DFT results

- CH3C(C)CH/Ru(10-11): rev-vdW-DF2 shortest bond from adsorbate C to surface Ru 2.10 Å, longest C-C bond length within the adsorbate 1.50 Å, C-H bond length within the adsorbate 1.10 Å